Relaxed structures from a DFT study of S on O's site near the interface of amorphous HfO2 on monolayer MoS2

They can include metastable forms and reference structures, such as a clean host or a free molecule. Learned potentials proposed many of the starting structures, and made any amorphous part.

A periodic cell (H8Hf46Mo16O95S33, charge +2), relaxed in r2SCAN+rVV10:
198
Lattice="12.6898 0 0 0 10.9897 0 0 0 19.6023" pbc="T T T"
S 7.729 1.442 1.522
S 6.147 4.182 1.548
S 9.352 4.169 1.541
S 12.529 4.174 1.548
S 1.421 6.929 1.54
S 7.735 6.933 1.515
S 10.936 6.915 1.5
S 3.005 9.701 1.55
S 9.343 9.704 1.518
S 12.539 9.691 1.505
S 1.415 1.443 1.559
S 4.56 1.45 1.567
S 10.936 1.451 1.551
S 2.991 4.185 1.587
S 4.554 6.959 1.581
S 6.15 9.703 1.567
Mo 10.944 8.759 3.042
Mo 2.985 0.528 3.127
Mo 6.158 0.536 3.114
Mo 9.326 0.533 3.079
Mo 12.512 0.512 3.097
Mo 1.405 3.267 3.134
Mo 4.58 3.274 3.131
Mo 7.749 3.275 3.084
Mo 10.933 3.278 3.113
Mo 2.992 6.022 3.128
Mo 6.165 6.025 3.096
Mo 9.334 6.021 3.064
Mo 12.517 6.016 3.087
Mo 1.415 8.764 3.086
Mo 4.578 8.781 3.124
Mo 7.748 8.765 3.073
S 9.331 4.205 4.645
S 7.762 6.944 4.632
S 10.911 6.939 4.607
S 9.353 9.656 4.583
S 12.512 9.654 4.619
S 1.377 1.42 4.667
S 4.577 1.441 4.687
S 10.899 1.427 4.658
S 7.75 1.452 4.652
S 3.002 4.193 4.7
S 6.184 4.2 4.657
S 12.506 4.207 4.67
S 1.4 6.941 4.663
S 4.596 6.941 4.669
S 2.98 9.677 4.674
S 6.184 9.685 4.67
H 8.976 10.147 6.694
H 11.308 7.479 6.988
H 9.076 3.398 7.14
O 2.456 2.022 7.267
H 6.287 5.384 7.347
O 12.055 2.59 7.413
O 12.16 7.551 7.439
O 11.912 10.684 7.352
O 9.151 10.812 7.371
O 6.711 6.245 7.504
O 3.642 6.603 7.537
Hf 10.71 1.218 7.586
O 1.541 4.757 7.636
O 5.298 3.857 7.77
O 4.282 9.761 7.806
O 9.023 2.827 7.927
O 1.882 9.725 8.045
Hf 3.573 4.728 8.2
Hf 3.051 0.474 8.33
O 5.087 1.085 8.294
O 11.016 5.024 8.345
Hf 1.034 2.849 8.393
O 7.514 9.019 8.371
Hf 12.628 9.311 8.479
Hf 0.095 5.833 8.596
Hf 3.298 8.156 8.621
Hf 6.532 2.575 8.688
Hf 5.949 10.239 8.804
O 1.371 7.436 9.094
O 7.435 0.71 9.206
Hf 7.173 7.093 9.167
O 1.079 1.088 9.36
O 9.077 6.434 9.377
O 10.619 8.851 9.43
Hf 9.02 10.109 9.397
O 10.419 0.722 9.488
O 2.948 3.243 9.576
O 7.497 4.294 9.572
Hf 9.605 4.406 9.563
O 5.275 8.004 9.561
O 0.54 4.289 9.967
O 3.666 5.614 10.079
O 3.235 0.125 10.348
O 12.138 6.679 10.518
O 0.437 9.657 10.483
O 5.878 2.548 10.565
O 11.015 3.215 10.646
O 8.212 8.465 10.726
O 3.122 8.275 10.823
O 5.88 10.416 10.784
Hf 10.06 7.395 10.892
O 6.579 6.193 11.043
Hf 1.042 7.878 11.132
O 8.468 2.595 11.2
Hf 1.233 0.533 11.257
Hf 4.689 6.845 11.306
O 8.673 10.977 11.292
Hf 10.243 1.549 11.388
Hf 2.892 4.056 11.395
O 10.178 5.403 11.355
Hf 6.941 1.062 11.541
Hf 6.872 4.152 11.56
Hf 12.109 4.758 11.649
Hf 4.086 10.102 11.84
O 1.481 5.523 11.958
O 1.91 2.32 12.12
O 4.84 4.426 12.206
O 12.204 0.982 12.252
O 11.439 8.404 12.328
S 10.371 9.742 12.332
O 5.496 8.53 12.498
Hf 7.727 9.045 12.634
O 2.183 10.272 12.578
O 4.819 0.584 12.894
O 8.206 4.649 13.075
O 3.659 6.739 13.084
O 9.104 7.427 13.071
O 1.314 7.922 13.064
O 6.763 2.463 13.15
O 7.28 10.834 13.341
O 9.92 1.671 13.394
O 12.304 3.623 13.352
O 12.051 6.122 13.576
O 2.786 4.094 13.675
Hf 1.804 6.115 13.982
Hf 1.295 2.699 14.108
O 5.957 5.927 14.131
Hf 11.513 0.513 14.229
Hf 8.527 2.966 14.293
Hf 10.993 7.775 14.279
Hf 4.662 4.391 14.441
Hf 7.973 6.226 14.449
Hf 4.943 7.707 14.4
Hf 1.539 9.443 14.401
Hf 5.936 0.847 14.537
O 7.07 8.254 14.508
O 1.244 0.541 14.618
O 12.131 9.525 14.596
O 3.531 9.175 14.817
O 4.706 2.413 15.122
Hf 11.528 4.739 15.157
O 9.899 6.057 15.191
O 0.922 4.64 15.304
O 12.37 2.062 15.416
O 3.501 5.886 15.4
O 1.427 7.546 15.39
O 7.694 4.455 15.519
O 7.513 1.76 15.592
O 10.105 3.289 15.555
O 10.208 0.449 15.687
O 5.651 10.27 15.738
O 9.77 8.65 15.83
O 2.206 2.595 16.07
O 11.887 6.773 16.156
O 5.154 7.747 16.415
O 7.786 6.859 16.53
O 5.232 4.446 16.567
O 1.587 9.724 16.615
Hf 1.221 0.789 16.748
Hf 7.043 8.845 16.655
Hf 3.858 9.554 16.87
Hf 11.159 2.182 17.097
Hf 4.183 2.498 17.099
Hf 10.071 7.086 17.147
O 8.042 10.511 17.121
O 11.782 4.235 17.18
Hf 0.768 7.804 17.22
O 12.041 0.188 17.344
O 3.268 0.556 17.291
Hf 1.183 4.043 17.281
Hf 10.209 10.207 17.276
Hf 7.157 4.999 17.362
Hf 3.766 6.07 17.411
Hf 7.674 1.512 17.566
O 1.527 5.994 17.779
O 2.989 7.964 17.805
O 5.722 1.593 17.923
O 11.516 8.475 17.895
O 0.471 2.291 18.025
O 3.172 4.069 17.995
O 9.71 1.209 18.142
O 7.845 3.387 18.167
O 8.863 8.503 18.223
O 5.598 9.375 18.18
O 9.11 5.636 18.267
O 5.595 5.997 18.504
H 5.799 10.166 18.699
H 9.48 4.899 18.769
H 5.757 6.677 19.172
H 8.752 8.398 19.176

A periodic cell (H8Hf46Mo16O95S33, charge +3, net moment 1 μB), relaxed in r2SCAN+rVV10:
198
Lattice="12.6898 0 0 0 10.9897 0 0 0 19.6023" pbc="T T T"
S 7.729 1.412 1.538
S 7.733 6.903 1.53
S 10.934 6.887 1.516
S 9.342 9.671 1.535
S 12.537 9.656 1.525
S 1.414 1.409 1.576
S 4.56 1.415 1.586
S 10.934 1.418 1.563
S 9.346 4.141 1.551
S 12.528 4.143 1.563
S 2.99 4.152 1.607
S 6.146 4.154 1.562
S 1.421 6.895 1.564
S 4.555 6.922 1.601
S 3.004 9.663 1.575
S 6.148 9.666 1.585
Mo 2.983 0.495 3.146
Mo 6.158 0.501 3.127
Mo 9.325 0.503 3.09
Mo 12.509 0.48 3.111
Mo 1.403 3.232 3.149
Mo 4.581 3.24 3.145
Mo 7.746 3.245 3.094
Mo 10.929 3.248 3.119
Mo 2.993 5.988 3.148
Mo 6.166 5.992 3.111
Mo 9.331 5.992 3.074
Mo 12.511 5.984 3.102
Mo 1.411 8.728 3.107
Mo 4.577 8.744 3.144
Mo 7.746 8.734 3.088
Mo 10.942 8.729 3.058
S 7.763 6.912 4.643
S 10.907 6.907 4.618
S 9.352 9.63 4.597
S 12.506 9.626 4.632
S 1.376 1.389 4.677
S 4.579 1.408 4.697
S 7.752 1.422 4.66
S 10.897 1.4 4.662
S 3.001 4.154 4.708
S 6.186 4.167 4.667
S 9.33 4.176 4.651
S 12.499 4.172 4.677
S 1.395 6.903 4.676
S 4.599 6.904 4.683
S 2.98 9.641 4.687
S 6.186 9.653 4.683
H 8.985 10.148 6.712
H 9.111 3.406 7.143
H 11.232 7.479 7.092
O 2.446 2.018 7.24
O 11.908 10.681 7.332
O 12.064 2.589 7.381
H 6.29 5.392 7.361
O 12.132 7.556 7.437
O 9.152 10.832 7.37
O 6.72 6.257 7.485
O 3.638 6.619 7.516
Hf 10.716 1.222 7.609
O 1.543 4.767 7.62
O 5.295 3.872 7.757
O 4.281 9.771 7.794
O 9.047 2.829 7.924
O 1.88 9.734 8.027
Hf 3.573 4.745 8.2
Hf 3.046 0.481 8.325
O 5.081 1.095 8.284
O 11.016 5.034 8.326
Hf 1.033 2.859 8.38
O 7.514 9.033 8.362
Hf 12.625 9.317 8.477
Hf 0.096 5.84 8.594
Hf 3.297 8.167 8.614
Hf 6.522 2.583 8.69
Hf 5.947 10.25 8.802
O 1.366 7.452 9.078
O 7.432 0.724 9.2
Hf 7.174 7.105 9.16
O 1.076 1.099 9.349
O 9.078 6.445 9.367
O 10.615 8.858 9.421
Hf 9.017 10.116 9.403
O 10.434 0.716 9.501
O 2.944 3.25 9.559
O 7.501 4.295 9.562
Hf 9.607 4.418 9.554
O 5.274 8.014 9.55
O 0.533 4.294 9.952
O 3.665 5.625 10.07
O 3.232 0.13 10.34
O 12.141 6.686 10.514
O 0.436 9.668 10.474
O 5.869 2.561 10.563
O 11.011 3.221 10.638
O 8.211 8.475 10.719
O 3.121 8.281 10.815
O 5.877 10.427 10.78
Hf 10.061 7.402 10.888
O 6.58 6.202 11.029
Hf 1.044 7.89 11.125
O 8.461 2.602 11.209
Hf 1.23 0.543 11.251
O 10.179 5.41 11.346
Hf 4.69 6.853 11.303
O 8.665 10.986 11.291
Hf 10.238 1.56 11.393
Hf 2.897 4.059 11.39
Hf 6.933 1.075 11.544
Hf 6.874 4.165 11.556
Hf 12.11 4.763 11.645
Hf 4.085 10.11 11.836
O 1.484 5.521 11.95
O 1.911 2.329 12.111
O 4.842 4.448 12.198
O 12.205 0.991 12.252
O 11.437 8.417 12.32
S 10.37 9.754 12.328
O 5.497 8.538 12.491
Hf 7.728 9.059 12.629
O 2.178 10.278 12.569
O 4.819 0.597 12.887
O 8.205 4.663 13.072
O 3.659 6.752 13.082
O 9.103 7.438 13.066
O 1.308 7.926 13.059
O 6.753 2.481 13.152
O 12.305 3.628 13.347
O 7.278 10.846 13.34
O 9.92 1.678 13.397
O 12.045 6.128 13.566
O 2.794 4.097 13.668
Hf 1.809 6.12 13.975
Hf 1.299 2.706 14.103
O 5.958 5.937 14.132
Hf 11.516 0.523 14.227
Hf 8.527 2.978 14.286
Hf 10.995 7.784 14.272
Hf 4.667 4.397 14.439
Hf 7.974 6.238 14.446
Hf 4.945 7.718 14.396
Hf 1.54 9.451 14.394
Hf 5.932 0.859 14.533
O 7.071 8.268 14.505
O 1.249 0.549 14.614
O 12.132 9.535 14.593
O 3.535 9.188 14.81
O 4.708 2.423 15.13
Hf 11.529 4.747 15.149
O 9.899 6.069 15.189
O 0.924 4.647 15.296
O 12.376 2.069 15.416
O 3.504 5.887 15.397
O 1.438 7.552 15.384
O 7.696 4.466 15.52
O 7.513 1.772 15.585
O 10.105 3.299 15.552
O 10.216 0.468 15.695
O 5.653 10.284 15.74
O 9.773 8.665 15.831
O 2.211 2.603 16.07
O 11.89 6.788 16.145
O 5.154 7.76 16.415
O 7.785 6.874 16.531
O 5.234 4.456 16.578
Hf 7.046 8.863 16.644
O 1.591 9.731 16.609
Hf 1.223 0.797 16.746
Hf 3.857 9.56 16.864
Hf 11.161 2.191 17.091
Hf 4.185 2.503 17.105
Hf 10.073 7.095 17.14
O 8.046 10.525 17.129
O 11.784 4.245 17.176
Hf 0.77 7.811 17.21
O 3.268 0.564 17.299
Hf 1.185 4.05 17.273
Hf 10.213 10.217 17.274
O 12.045 0.196 17.353
Hf 7.153 5.015 17.357
Hf 3.766 6.076 17.405
Hf 7.68 1.531 17.555
O 1.528 6.002 17.779
O 2.994 7.973 17.812
O 5.728 1.596 17.934
O 11.521 8.477 17.901
O 0.475 2.301 18.028
O 3.173 4.075 18.006
O 9.712 1.228 18.151
O 7.835 3.405 18.181
O 8.868 8.512 18.224
O 5.602 9.402 18.183
O 9.114 5.649 18.274
O 5.595 6.031 18.515
H 5.802 10.238 18.627
H 9.491 4.879 18.716
H 5.779 6.801 19.069
H 8.758 8.391 19.175

A periodic cell (H8Hf46Mo16O95S33, charge +4), relaxed in r2SCAN+rVV10:
198
Lattice="12.6898 0 0 0 10.9897 0 0 0 19.6023" pbc="T T T"
S 7.783 1.444 1.511
S 10.995 1.455 1.539
S 6.206 4.184 1.546
S 9.411 4.173 1.532
S 12.59 4.178 1.539
S 1.483 6.931 1.535
S 7.793 6.934 1.508
S 10.995 6.916 1.492
S 3.064 9.705 1.545
S 9.399 9.7 1.503
S 12.601 9.692 1.496
S 1.476 1.448 1.551
S 4.617 1.454 1.564
S 3.054 4.188 1.585
S 4.612 6.967 1.584
S 6.208 9.708 1.561
Mo 11.003 8.761 3.03
Mo 3.044 0.531 3.123
Mo 6.217 0.539 3.108
Mo 9.383 0.534 3.063
Mo 12.572 0.514 3.086
Mo 1.465 3.271 3.128
Mo 4.64 3.276 3.129
Mo 7.81 3.276 3.076
Mo 10.993 3.282 3.103
Mo 3.052 6.024 3.127
Mo 6.226 6.028 3.093
Mo 9.392 6.024 3.059
Mo 12.577 6.019 3.079
Mo 1.475 8.767 3.08
Mo 4.637 8.788 3.12
Mo 7.805 8.766 3.063
S 10.955 1.427 4.645
S 7.811 1.453 4.641
S 9.391 4.205 4.638
S 7.822 6.948 4.626
S 10.972 6.945 4.599
S 9.411 9.659 4.568
S 12.569 9.658 4.609
S 1.433 1.423 4.656
S 4.636 1.441 4.684
S 3.063 4.195 4.7
S 6.247 4.201 4.652
S 12.564 4.21 4.661
S 1.459 6.944 4.657
S 4.656 6.947 4.664
S 3.038 9.681 4.672
S 6.245 9.688 4.664
H 8.98 10.186 6.617
H 11.512 7.424 6.872
H 8.889 3.342 7.089
O 2.478 1.953 7.296
H 6.324 5.34 7.296
O 9.165 10.8 7.344
O 12.295 7.524 7.435
O 11.955 10.686 7.395
Hf 10.761 1.212 7.515
O 12.063 2.628 7.46
O 6.693 6.215 7.496
O 3.657 6.59 7.515
O 1.573 4.737 7.657
O 5.363 3.805 7.81
O 8.89 2.841 7.927
O 4.346 9.742 7.889
O 1.952 9.727 8.107
Hf 3.619 4.716 8.16
Hf 3.137 0.454 8.385
O 5.237 1.021 8.359
Hf 1.077 2.821 8.393
O 11.11 5.098 8.408
O 7.565 8.959 8.397
Hf 0 9.281 8.497
Hf 0.202 5.859 8.638
Hf 3.337 8.121 8.641
Hf 6.609 2.565 8.686
Hf 6.008 10.139 8.917
Hf 7.163 7.024 9.158
O 1.392 7.456 9.197
O 9.096 6.492 9.343
Hf 9.132 10.065 9.309
O 7.566 0.575 9.43
O 10.403 0.803 9.438
O 1.065 1.089 9.413
O 10.687 8.839 9.425
O 3.019 3.204 9.539
Hf 9.615 4.449 9.506
O 7.473 4.387 9.612
O 5.323 7.978 9.593
O 3.621 5.636 10.025
O 0.756 4.34 10.08
O 3.228 0.124 10.417
O 11.164 3.337 10.496
O 0.42 9.625 10.486
O 5.982 2.484 10.586
O 12.131 6.807 10.677
O 3.199 8.251 10.816
O 8.313 8.606 10.788
Hf 10.068 7.365 10.892
O 5.89 10.409 10.909
O 8.578 2.554 11.07
O 6.626 6.274 11.136
Hf 1.23 0.465 11.258
Hf 10.458 1.733 11.312
Hf 2.721 4.068 11.298
O 10.118 5.373 11.299
Hf 1.193 7.959 11.263
Hf 4.663 6.741 11.362
Hf 7.146 1.056 11.475
O 9.275 10.878 11.47
Hf 6.843 4.171 11.569
Hf 12.095 4.851 11.668
Hf 4.073 10.063 11.894
O 1.441 5.657 12.006
O 1.867 2.279 12.101
O 4.791 4.531 12.105
O 12.114 0.79 12.186
O 10.818 8.963 12.28
O 5.368 8.46 12.543
O 2.049 9.93 12.485
Hf 7.436 8.838 12.635
S 9.762 10.033 12.787
O 9.015 7.381 13.045
O 4.484 0.468 13.14
O 6.776 2.383 13.081
O 8.164 4.607 13.078
O 3.454 6.879 13.079
O 0.635 7.873 13.205
O 7.192 10.767 13.18
O 9.964 1.866 13.316
O 12.337 3.559 13.265
O 11.739 5.973 13.467
O 2.779 4.116 13.628
O 5.883 5.938 14.041
Hf 1.755 6.109 14.019
Hf 1.32 2.711 14.094
Hf 11.481 0.635 14.242
Hf 8.48 2.954 14.327
Hf 11.082 7.748 14.265
Hf 1.417 9.43 14.404
O 1.183 0.561 14.547
Hf 5.884 0.802 14.494
Hf 4.649 4.385 14.455
Hf 7.937 6.214 14.466
Hf 4.804 7.673 14.479
O 6.966 8.209 14.554
O 12.012 9.628 14.587
O 3.45 9.197 14.835
O 4.731 2.419 15.117
Hf 11.461 4.671 15.131
O 9.854 6.022 15.222
O 0.877 4.65 15.263
O 12.349 2.158 15.424
O 3.496 5.913 15.371
O 1.487 7.572 15.399
O 7.588 4.446 15.501
O 10.131 0.515 15.642
O 7.464 1.72 15.573
O 10.034 3.28 15.606
O 9.798 8.618 15.737
O 5.618 10.245 15.73
O 2.192 2.615 16.047
O 11.898 6.813 16.027
O 7.743 6.849 16.532
O 5.071 7.722 16.466
O 5.177 4.473 16.551
O 1.515 9.754 16.596
Hf 1.188 0.821 16.728
Hf 6.973 8.83 16.696
Hf 3.794 9.583 16.878
O 8.022 10.484 17.043
Hf 11.112 2.192 17.134
Hf 4.167 2.511 17.096
Hf 10.059 7.07 17.104
O 11.748 4.274 17.171
Hf 0.762 7.823 17.225
Hf 10.178 10.2 17.195
O 11.996 0.215 17.262
O 3.222 0.576 17.277
Hf 1.147 4.05 17.268
Hf 7.137 4.991 17.382
Hf 3.733 6.085 17.43
Hf 7.639 1.479 17.556
O 1.499 5.999 17.742
O 2.92 7.995 17.823
O 11.51 8.455 17.838
O 5.694 1.61 17.925
O 0.438 2.297 18.016
O 3.131 4.079 17.978
O 9.68 1.155 18.13
O 7.87 3.359 18.099
O 8.87 8.509 18.164
O 5.539 9.387 18.184
O 9.085 5.645 18.251
O 5.559 5.95 18.512
H 9.469 4.938 18.788
H 5.731 10.122 18.783
H 8.818 8.424 19.126
H 5.688 6.509 19.293

A periodic cell (H8Hf46Mo16O95S33, charge +4), relaxed in r2SCAN+rVV10:
198
Lattice="12.6898 0 0 0 10.9897 0 0 0 19.6023" pbc="T T T"
S 1.434 1.426 1.549
S 7.747 1.423 1.503
S 10.958 1.434 1.538
S 6.165 4.158 1.532
S 9.372 4.152 1.521
S 12.55 4.156 1.536
S 1.438 6.912 1.527
S 7.756 6.913 1.493
S 10.956 6.896 1.485
S 3.021 9.686 1.534
S 6.168 9.686 1.547
S 9.361 9.681 1.498
S 12.56 9.673 1.492
S 4.577 1.432 1.553
S 3.008 4.164 1.58
S 4.567 6.941 1.562
Mo 9.352 6.003 3.048
Mo 10.963 8.74 3.025
Mo 3.005 0.51 3.115
Mo 6.177 0.516 3.096
Mo 9.343 0.514 3.058
Mo 12.532 0.493 3.084
Mo 1.423 3.249 3.126
Mo 4.6 3.254 3.119
Mo 7.769 3.255 3.066
Mo 10.952 3.262 3.098
Mo 3.01 6.004 3.115
Mo 6.185 6.005 3.074
Mo 12.536 5.999 3.074
Mo 1.434 8.747 3.074
Mo 7.763 8.744 3.051
Mo 4.597 8.765 3.103
S 7.768 1.433 4.633
S 10.914 1.407 4.642
S 6.205 4.183 4.64
S 9.348 4.186 4.629
S 1.419 6.923 4.649
S 4.619 6.925 4.646
S 7.777 6.925 4.612
S 10.928 6.923 4.593
S 9.366 9.635 4.558
S 12.529 9.634 4.606
S 6.203 9.665 4.65
S 1.396 1.4 4.653
S 4.599 1.419 4.673
S 3.025 4.177 4.693
S 12.522 4.191 4.657
S 3.002 9.658 4.66
H 8.918 10.182 6.599
H 11.412 7.408 6.905
H 8.934 3.35 7.14
O 2.493 1.967 7.265
H 6.328 5.287 7.324
O 9.16 10.776 7.325
O 12.065 2.589 7.443
O 12.209 7.49 7.449
O 11.934 10.652 7.392
Hf 10.743 1.19 7.5
O 6.7 6.166 7.502
O 3.66 6.574 7.484
O 1.54 4.732 7.663
O 5.359 3.78 7.822
O 4.344 9.722 7.841
O 8.915 2.799 7.945
Hf 3.604 4.7 8.128
O 1.936 9.709 8.075
Hf 3.142 0.432 8.325
O 5.248 0.986 8.339
O 7.538 8.946 8.303
Hf 1.08 2.803 8.367
O 11.055 5.02 8.462
Hf 12.672 9.253 8.494
Hf 0.134 5.823 8.642
Hf 3.321 8.111 8.598
Hf 6.615 2.531 8.68
Hf 6.007 10.104 8.902
Hf 7.149 7.037 9.139
O 1.364 7.43 9.119
Hf 9.131 10.017 9.288
O 7.572 0.534 9.432
O 10.402 0.747 9.427
O 1.094 1.068 9.377
O 9.042 6.396 9.447
O 3.017 3.194 9.52
O 10.687 8.796 9.484
O 7.474 4.287 9.634
Hf 9.598 4.371 9.62
O 5.298 8.009 9.569
O 3.581 5.632 9.986
O 0.746 4.312 10.091
O 3.283 0.122 10.344
O 0.444 9.611 10.488
O 5.971 2.429 10.586
O 11.194 3.281 10.565
O 12.122 6.75 10.67
O 8.253 8.618 10.659
O 3.154 8.245 10.791
O 5.998 10.309 10.945
O 8.626 2.478 11.029
O 6.51 6.215 11.027
Hf 9.993 7.324 10.966
Hf 1.253 0.478 11.24
Hf 1.156 7.883 11.181
Hf 10.479 1.633 11.285
Hf 2.716 4.041 11.276
Hf 4.593 6.729 11.335
O 10.185 5.338 11.409
Hf 7.175 1.052 11.476
O 9.387 10.72 11.523
Hf 6.759 4.156 11.562
Hf 12.142 4.801 11.707
Hf 4.095 10.078 11.835
O 1.473 5.659 11.984
O 1.865 2.293 12.103
O 4.734 4.504 12.098
O 12.151 0.772 12.199
O 5.297 8.43 12.532
O 10.773 8.73 12.539
Hf 7.323 8.885 12.494
O 2.15 10.099 12.499
O 8.622 7.274 12.7
S 9.736 9.894 12.913
O 8.131 4.599 13.009
O 4.567 0.475 13.072
O 6.783 2.406 13.059
O 3.464 6.827 13.098
O 0.777 8.023 13.13
O 7.236 10.81 13.189
O 9.911 1.804 13.278
O 12.324 3.528 13.346
O 2.747 4.15 13.648
O 12.104 6.019 13.597
O 5.896 5.909 14.045
Hf 1.716 6.12 14.003
Hf 1.367 2.706 14.146
Hf 11.411 0.725 14.228
Hf 8.492 2.998 14.292
Hf 7.985 6.275 14.356
Hf 1.541 9.586 14.389
Hf 5.909 0.827 14.472
Hf 4.609 4.414 14.462
Hf 4.834 7.638 14.479
Hf 11.626 7.814 14.497
O 6.958 8.249 14.502
O 1.52 0.638 14.615
O 12.174 9.822 14.569
O 3.441 9.086 14.897
O 9.949 6.134 15.037
O 4.741 2.446 15.101
Hf 11.49 4.697 15.208
O 0.908 4.639 15.326
O 1.068 7.66 15.349
O 3.448 5.977 15.407
O 7.487 1.764 15.54
O 12.448 2.026 15.47
O 10.104 3.253 15.547
O 7.7 4.51 15.465
O 10.193 0.562 15.723
O 10.052 8.682 15.709
O 5.593 10.27 15.707
O 2.249 2.657 16.112
O 11.882 6.622 16.303
O 5.21 4.511 16.519
O 7.848 6.926 16.468
O 5.122 7.723 16.475
Hf 6.977 8.87 16.639
O 1.578 9.755 16.643
Hf 1.245 0.818 16.773
Hf 3.828 9.59 16.904
O 8.062 10.494 16.964
Hf 4.214 2.518 17.104
Hf 10.031 7.105 17.064
Hf 11.164 2.144 17.163
O 11.785 4.165 17.201
Hf 10.244 10.199 17.246
O 3.28 0.589 17.31
Hf 1.197 4.043 17.321
Hf 7.19 5.03 17.323
Hf 0.785 7.83 17.34
O 12.043 0.199 17.376
Hf 7.69 1.492 17.517
Hf 3.782 6.082 17.456
O 1.557 6.001 17.776
O 2.948 7.988 17.824
O 5.75 1.594 17.906
O 11.563 8.489 17.88
O 7.871 3.387 18.046
O 3.208 4.09 18.018
O 0.513 2.278 18.066
O 9.691 1.167 18.17
O 9.119 5.645 18.206
O 8.918 8.561 18.163
O 5.579 9.429 18.172
O 5.641 5.971 18.498
H 9.494 4.938 18.749
H 5.769 10.207 18.716
H 8.884 8.483 19.128
H 5.795 6.518 19.281
